[HSE06 on r²SCAN geometries] low-density amorphous InGaZnO4 (5.53 g/cm³), Ga atom (bonded to 4 O; to 5 O without the defect; 2.09 Å from the defect) at an O vacancy (charge +2; the missing O was bonded to 3 In and 1 Ga; nearest metals Ga at 2.1 Å, In at 2.4 Å, In at 2.4 Å, In at 2.6 Å and In at 3.1 Å) (remark: such values missed their lab check; a learned potential made the glass): nuclear quadrupole coupling constant C_Q of ⁷¹Ga = 14.9 MHz